DFT results

At the r2SCAN-D4//ωB97X-D3(BJ) level, the gas-phase dissociation ScCp2(SiH3) → ScCp2 + SiH3 (remark: not checked against measurements) shows a bond dissociation energy at 0 K of 2.34 eV. At the LAK on r2SCAN geometries level, an In atom (bonded to 6 O; 3.75 Å from the defect) at an O vacancy holding one H (charge +1; as H on metal; the missing O was bonded to 2 Ga and 1 Zn; nearest metals Ga at 1.8 Å, Zn at 1.9 Å, Ga at 2.8 Å, Ga at 3.2 Å and In at 3.5 Å) in In-Ga-Zn oxide (amorphous, 10:1:1 metal atomic ratio) (remark: such values missed their lab check, which had only other elements; a learned potential made the glass; the sign means little, as η is near 1) shows a ¹¹⁵In quadrupole coupling C_Q (eQV_zz/h) of -98 MHz. According to DFT-r2SCAN, rock-salt GaN co-doped with 4.17 at.% Sr and 4.17 at.% Si (cation basis) (unstressed, disorder represented by a single Ga$_{44}$Sr$_2$Si$_2$N$_{48}$ quasirandom cell) (remark: not checked against measurements) has a unit-cell dimension a of 4.266 angstrom. According to PBE0-D3(BJ) on r2SCAN+rVV10 geometries, the reaction Sn-O + H2O → Sn-OH + H-O of one molecule with one Sn-O bond in amorphous phase of SnO$_2$ (single typical site: bond length 2.22 Å, Sn under attack with 7 O neighbors, departing O with 3 Sn neighbors and angles to the bond of 113° and 139°) (remark: barely checked against measurements; a learned potential made the glass; probably about 0.2 eV too low, to judge by coupled cluster on molecules; the search is unsure in glasses with a metal; the attacked bond doesn't fully break) has a ΔE‡ (relative to the separated gas molecule and glass) of 2.08 eV. At the DFT-HSE06 level, a pair made of molybdenum on the indium site and aluminum on the indium site in bixbyite diindium trioxide (ground-state configuration in each charge state) (remark: the supercell may bias an open shell's anisotropy; a charge isn't stable at this strain; not checked against measurements) shows an E$_f$(ε) − E$_f$(0) for charge state q = +1 with E$_F$ at the VBM, biaxial strain ε = +2% in the (001) plane, most favorable orientation of 341 meV. According to r2SCAN+rVV10, La-doped antipolar orthorhombic Pbca Hf$_{0.5}$Zr$_{0.5}$O$_2$ with 12.5% La on the cation sites and 3.12% charge-compensating O vacancies on the O sites (lattice-matched to the polar phase's (111) plane under -2% biaxial strain, own minimum-energy orientation, cation disorder from a single Hf$_{14}$Zr$_{14}$La$_4$O$_{62}$ SQS) (remark: not checked against measurements) has a theoretical energy band gap (counting any defect levels) of 4.31 eV. According to r2SCAN+rVV10, the reaction O-H* + Ti(OMe)4 → O-Ti(OMe)3* + MeOH (first ligand exchange) on hydroxylated anatase TiO$_2$(001) (4.7 terminal OH nm⁻²) (cell cross-section 1.28 nm² parallel to the surface) has a length of the newly formed Ti-O bond in the product of 1.92 angstrom. According to transition-state theory on r2SCAN+rVV10, the etch step (*Si)GeF3 + HF(g) → *SiH + GeF4(g) (HF breaking the last Ge-Si back bond; once the site has reacted with 2 F2) on (100) surface of Si$_{0.5}$Ge$_{0.5}$ in the 2×1 reconstruction with one F at each end of every dimer (at the Ge that starts bonded to F at 1.70, F at 1.76, F at 1.76, F at 2.27 and Si at 2.37 Å, whose 2.37 Å bond breaks, 1.22 nm² cell) (remark: this method missed its lab check on barriers; one random arrangement of the alloy) has a decadic logarithm of the barrier-crossing frequency per vacant site in s⁻¹ from the gas at 1 Torr and 25 °C of -21.6, a decadic logarithm of the barrier-crossing frequency per vacant site in s⁻¹ from the gas at 1 Torr and 250 °C of -11.3, a decadic logarithm of the barrier-crossing frequency per vacant site in s⁻¹ from the gas at 1 Torr and 600 °C of -5.7, a common logarithm of the rate coefficient in s⁻¹ for crossing the barrier from the adsorbed state at 25 °C of -17.9, a common logarithm of the rate coefficient in s⁻¹ for crossing the barrier from the adsorbed state at 250 °C of -5.0 and a common logarithm of the rate coefficient in s⁻¹ for crossing the barrier from the adsorbed state at 600 °C of 2.0. At the rev-vdW-DF2 on r2SCAN+rVV10 geometries level, atomic Si (one atom) on free-standing graphene with a single-ring hexavacancy lined by 6 N atoms in place of its rim carbons (remark: barely checked against measurements) shows a lowest-energy-site energy relative to adsorption on the pristine layer of -4.52 eV. At the PBEsol ΔSCF on r2SCAN geometries level, a pair made of silicon on the aluminum site and hafnium on the aluminum site in rhombohedral lanthanum aluminium oxide in R-3c (charge +2, atom: Hf with 6 O at 2.01 to 2.06 Å, part of the defect) (remark: such values missed their lab check, which had only other elements; the frozen core may make Hf's shifts 10 to 20% too large) shows a Hf 4f BE shift referenced to the hafnium-on-aluminum defect with charge +1 of 0.20 eV. According to rev-vdW-DF2, adsorbed CoCl$_2$ on the Si-terminated (111) surface of CoSi$_2$ at a preadsorbed Si coverage of 16.1 atoms nm⁻² (1.12 nm² of surface per periodic cell) (remark: this method missed its lab check on clean surfaces; it may split as it lands) has an adsorption energy E$_{ads}$ (negative = bound) of -3.43 eV and a change in adsorption energy relative to the clean surface (positive = weaker binding) of 0.12 eV. At the ωB97X-D3(BJ) level, the gas-phase protolysis SiH(N(CH3)2)3 + HCl → SiCl(N(CH3)2)3 + H2 shows a distance between the newly bonded Si and Cl atoms in the first product of 2.09 angstrom, a Mayer bond order of the first product's new silicon–chlorine bond of 1.10, a q$_{Hirshfeld}$(Si) in product 1 of 0.44 e, a d(H–H) of the new bond in the second product of 0.76 angstrom and a MBO(H–H) for the new bond in product 2 of 1.00. According to LAK on r2SCAN geometries, an O atom (bonded to 2 In and 2 Ga; 3.66 Å from the defect) at interstitial H (charge -1; as a hydroxyl; nearest metals Zn at 2.4 Å, Ga at 2.5 Å, Ga at 2.5 Å, Ga at 2.6 Å and Zn at 3.3 Å) in In-Ga-Zn oxide (amorphous, 2:1:3 metal atomic ratio) (remark: such values missed their lab check; a learned potential made the glass; metals trap two of the electrons, and in HSE06 such forms are almost never as stable as charge +1; includes a lasting rearrangement of the glass) has a ¹⁷O NMR quadrupolar coupling parameter C_Q of 3.73 MHz. According to HSE06 (partly with r2SCAN force constants) + T-matrix, Sn on Si's site in β-Si3N4 in P63/m (charge -2, Sn relaxed off the site, like an interstitial beside a vacancy) (remark: not checked against measurements; the defect's scattering is probably a little low; a charged defect's resonance can depend on the cell's size; this method makes the pure crystal's conductivity far too high) has a lowest resonant phonon-scattering frequency, sharp or broad, from the scattering phase shifts of 3.2 THz. At the PBEsol + non-self-consistent spin-orbit coupling on rescaled r2SCAN geometries level, a suspended 1.49 nm diameter [100]-oriented nanowire of Al$_3$Hf in I4/mmm (Al3Ti-type (D022), 40 atoms per axial period, composition Al$_{30}$Hf$_{10}$, 300 K, transport along the wire) (remark: not checked against measurements; partly reconstructed from the ideal cut; functionals differ widely on its moments; run without spin, though it may be magnetic) shows a ballistic Landauer conductance at μ − E$_F$ = -0.2 eV of 6.91 G₀, a ballistic Landauer conductance at μ − E$_F$ = -0.1 eV of 6.07 G₀, a ballistic Landauer conductance at μ − E$_F$ = +0.1 eV of 6.04 G₀ and a ballistic Landauer conductance at μ − E$_F$ = +0.2 eV of 6.57 G₀. At the r2SCAN+rVV10 level, Hf$_{0.5}$Zr$_{0.5}$O$_2$:Ti (Pca2₁, Ti on 12.5% of cation sites) ((001) film under 0% biaxial strain, one quasirandom Hf$_{14}$Zr$_{14}$Ti$_4$O$_{64}$ supercell, lowest of the unconstrained polarization-reversal paths found, 32 f.u. reversed) shows a V$_{TS}$ per cation of 33.16 Å³ and a theoretical energy band gap (at the transition state) of 3.65 eV. According to optB88-vdW on rev-vdW-DF2 geometries, an ordered monolayer of the phosphonic acid C6H2F5O3P (R-PO(OH)2 → RPO3H* + ½ H2, R = pentafluorophenyl) on bare Mo(110) (3.58 molecules per nm², 2 per cell) (remark: not checked against measurements; noisy by about 0.05 eV) has a work function of the unfunctionalized surface of 4.84 eV. According to ωB97M-V//ωB97X-D3(BJ), the gas-phase dissociative ionization e⁻ + HfCp(NMe2) → HfCp + NMe2⁺ (rearranged) + 2 e⁻ (remark: not checked against measurements; spin-contaminated) has a thermochemical reaction threshold ΔE(0 K) of 9.61 eV. According to DFT (LDA), wurtzite GaN co-doped with Mg (8.33% of cation sites) and Si (8.33% of cation sites) ((0001) film, 0% biaxial strain, Ga$_{40}$Mg$_4$Si$_4$N$_{48}$ SQS cell, homogeneous polarization switching via the h-BN-like structure) (remark: the same calculation in r2SCAN+rVV10 missed its lab check; real films switch at far lower fields) has an intrinsic coercive field from the maximum slope of the switching path, forward of 44.3 MV/cm and an intrinsic E$_c$ from the steepest slope of the path (backward) of 42.5 MV/cm. According to rev-vdW-DF2, the band of the symmetric Si-C stretch of CH3 bonded to Si (mixed with the symmetric Si-O stretch of O bonded to two Si; one mode per cell) at the reacting site before the step O-SiMe3* + AlCl3 → O-AlCl2* + SiMe3Cl (earlier: SiMe3(NMe2) binds at O-H and loses NMe2 as HNMe2) on α-cristobalite SiO$_2$(101) slab bearing 4.9 single silanols (≡Si-OH) per square nanometer of surface (cell covering 1.6 square nanometres) (remark: not checked against measurements; less sure, as it couples to atoms that were held) has an IR intensity per cell from the dynamic dipole normal to the surface of 4.4 km/mol. According to DD-r2SCAN + one-dimensional multiphonon theory with HSE06 coupling, oxygen on the antimony site in zinc-blende gallium(III) antimonide in F-43m (spin-polarized, total moment 1 μB at charge state 0 and 0 μB at charge state -1, not the lowest-energy structure but a metastable one at charge state -1) (remark: one charge is never the lowest (negative U); from an extrapolated curve; such values missed their lab check badly, and real capture can be far faster) has a σ$_p$ (direct multiphonon, 300 K, q = -1) of 7.5e-15 cm². At the DFT-HSE06 level, a pair made of a hydrogen interstitial defect and nitrogen on the oxygen site in InGaZnO$_4$ (indium gallium zinc oxide) in P2/m (ordered-cation cell, O site, neighbours 2 Ga + 2 Zn, d$_{avg}$ = 2.03 Å, M = 1 μB (q = +3), M = 0 μB (q = +2), metastable at q = +2) (remark: one charge is never the lowest (negative U); the pair isn't bound at some charges) shows a (3+/2+) level relative to the valence band maximum of 0.96 eV and a (3+/2+) level's depth below the conduction band minimum of 2.06 eV. At the r2SCAN+rVV10 level, a wurtzite Al$_{0.67}$Sc$_{0.33}$N(0001) film sandwiched between two Pt(111) electrodes under short-circuit boundary conditions (8 cation planes thick, ordered alloy with zigzag chains of the rarer cation, fcc Pt strained to fit the film, abrupt single-domain model, with Mo in place of the metal of the electrode's first plane at its top interface, polarized toward the top interface, at the interface that the polarization points away from) (remark: not checked against measurements; an electrode reconstructed) shows a surface density of contacts between the film's N and the electrode's Pt of 10.9 per nm², a shortest distance from a film nitrogen atom to an electrode platinum atom of 2.09 angstrom, an average N–Pt contact length (N in the film, Pt in the electrode) of 2.12 angstrom, a surface density of contacts between the film's Sc and the electrode's Pt of 14.5 per nm², a shortest distance from a film scandium atom to an electrode platinum atom of 2.65 angstrom and an average Sc–Pt contact length (Sc in the film, Pt in the electrode) of 3.31 angstrom. According to rev-vdW-DF2//r2SCAN+rVV10, the etch step (*Ge)GeBr3 + HCl(g) → *GeH + GeBr3Cl(g) (HCl breaking the last Ge-Ge back bond) on H-terminated Ge(111) (one H per surface Ge atom) (computational cell spanning 1.25 nm² in the surface plane) (remark: not checked against measurements) has a reactant adsorption energy (negative if bound) of -0.25 eV, an energy of the separated products relative to the separated reactants of 0.54 eV, a reaction energy from separated reactants to adsorbed products of 0.18 eV and an E$_{des}$ of the gaseous product of 0.36 eV.